DFT results

The (110) surface of half-Heusler ZrPdGe in F-43m (6.5 Å film) was studied in HSE06, where its calculated band gap equals 0.00 eV.
The (110) surface plane of Sc$_5$RhAu$_4$ in P4/mmm, No. 123 (film 4.7 angstroms in thickness) was studied in r2SCAN, where its calculated band gap equals 0.00 eV.
Within HSE03, HfMn$_5$O$_6$ in P$\bar{6}$, No. 174 (remark: not the ground state) is found to have a calculated band gap of 0.00 eV.
BaAu$_5$ in P6/mmm, No. 191 was studied in PBEsol, where its calculated band gap equals 0.00 eV. Measurements on BaAu5 (P6/mmm) find a band gap of 0 eV (a metal, no gap).
Within HSE06, CoGa$_2$ in I4/mmm, No. 139 is found to have a calculated band gap of 0.00 eV.
Within HSE06, the (11$\bar{2}$0) surface plane of VPdS$_2$ in P$\bar{6}$m2, No. 187 (film 9.2 angstroms in thickness) is found to have a calculated band gap of 0.00 eV.
The (010) surface plane of Ru$_2$CuAl$_3$ in Cmmm, No. 65 (film 18.7 angstroms in thickness) was studied in HSE06, where its calculated band gap equals 0.00 eV.
Within TM, SrPb$_2$B$_3$P$_3$O$_{15}$ in C2, No. 5 is found to have a calculated band gap of 4.75 eV.
Within HSEsol, a nanosheet of GaAlS$_3$ in Cmc2$_1$, No. 36 (1-layer-thick film) is found to have a calculated band gap of 3.89 eV.
The (100) surface plane of SrCu$_2$SiS$_4$ in I$\bar{4}$2m, No. 121 (film 15.3 angstroms in thickness) was studied in LDA, where its calculated band gap equals 1.54 eV. In the lab, bulk SrCu2SiS4 (trigonal) shows a band gap of 3.4 eV.
Within SOGGA, La$_4$Pd$_2$Sn$_5$ in C2/m, No. 12 is found to have a calculated band gap of 0.00 eV.
Within HSE06, the (001) surface of Sn3Sb2As in I4/mmm (17.9 Å film) is found to have a calculated band gap of 0.00 eV.
Within HSE06, a (110) slab of PtCuAl (thickness ≈ 8 Å, Ag substituted for the outermost Cu) is found to have a calculated band gap of 0.00 eV.
The (110) surface plane of Zr$_5$RhZn$_4$ in P4/mmm, No. 123 (film 9.4 angstroms in thickness) was studied in HSE06, where its calculated band gap equals 0.00 eV.
A (110) slab of Zr$_3$NbPd$_2$ (t$_{film}$ ≈ 10 Å, surface ∥ parent {110}_cubic, outermost Pd → Ni) was studied in HSE06, where its calculated band gap equals 0.00 eV.
Within HISS, the (100) surface plane of Sc$_5$SeS$_5$ in C2/m, No. 12 (film 16.4 angstroms in thickness) is found to have a calculated band gap of 0.00 eV.
The (10$\bar{1}$1) surface plane of MgAgCl$_3$ in R$\bar{3}$, No. 148 (film 10.7 angstroms in thickness) was studied in PBEsol, where its calculated band gap equals 3.14 eV.
The (11$\bar{2}$0) surface plane of EuAl$_2$Ge$_2$ in P$\bar{3}$m1, No. 164 (film 4.2 angstroms in thickness) was studied in HSE12 (remark: doubtful), where its calculated band gap equals 0.88 eV.
Within HISS, the (11$\bar{2}$0) surface plane of Ge$_6$SiC in R3m, No. 160 (film 9.5 angstroms in thickness) is found to have a calculated band gap of 0.46 eV.
KCd$_2$Zn$_2$As$_3$ in R$\bar{3}$m, No. 166 was studied in HSE12, where its calculated band gap equals 0.76 eV.
Within HSE06, a (101̄0)-oriented surface of Cs₂InBiI₆ in R3̄, #148 (7.7 Å thick film) is found to have a calculated band gap of 2.21 eV.
Within HSE06, a (100) slab of Zr$_2$Ge (around 10 Å in thickness) is found to have a calculated band gap of 0.00 eV.
Within r2SCAN+SOC, the (110) surface plane of Ti$_5$Te$_4$ in I4/m, No. 87 (film 14.3 angstroms in thickness) is found to have a calculated band gap of 0.00 eV.
Within PBEsol+SOC, Ca$_4$MnHgO$_6$ in C2/m, No. 12 is found to have a calculated band gap of 0.00 eV.
The (010) surface plane of Sc$_3$SiTe$_2$ in C2/m, No. 12 (film 12.0 angstroms in thickness) was studied in r2SCAN+SOC, where its calculated band gap equals 0.00 eV.
Within PBEsol, the (10$\bar{1}$1) surface plane of Fe$_2$Sb$_3$ in R$\bar{3}$c, No. 167 (film 10.4 angstroms in thickness) is found to have a calculated band gap of 0.00 eV.
Within rSCAN, the (110) surface plane of PbO$_2$ in I4/m, No. 87 (film 15.9 angstroms in thickness) is found to have a calculated band gap of 0.79 eV. In experiments on bulk PbO2 (β, P42/mnm), the optical gap is 1.7 eV.
The (010) surface plane of BaN$_3$Cl in P2$_1$/m, No. 11 (film 6.7 angstroms in thickness) was studied in HISS, where its calculated band gap equals 5.79 eV.
Within HSE06, the (100) surface plane of Ti$_2$Ga$_5$ in P4/mbm, No. 127 (film 4.5 angstroms in thickness) is found to have a calculated band gap of 0.00 eV.
Within HSE12, VNi$_5$As in P4/mmm, No. 123 is found to have a calculated band gap of 0.00 eV.
SrNi$_3$ in R$\bar{3}$m, No. 166 was studied in r2SCAN, where its calculated band gap equals 0.00 eV.
Within HSE06, the (100) surface of ScFeSi in P4/nmm (5.8 Å film) is found to have a calculated band gap of 0.00 eV.